First-principles data

Q: What does WC give for TiAu2 (I4/mmm)?
A: The electronic DOS in a window of about ±0.2 eV centered on the Fermi energy is 0.621 states/eV per atom, the average electron speed at the Fermi level is 2.176 10⁵ m/s, the spin polarisation near the Fermi level is 34.94 % and the maximum site-projected spin moment is 0.251 Bohr magnetons.

Q: What does DFT (r2SCAN) give for Sb substituting for Ru in BaSrRu2O6 (I-42m) (1 in 6)?
A: The electronic DOS in a window of about ±0.4 eV centered on the Fermi energy is 0.261 states/eV per atom, the spin polarisation near the Fermi level is -69.98 %, the total spin magnetic moment of the cell is 9.003 Bohr magnetons and the maximum site-projected spin moment is 1.212 Bohr magnetons.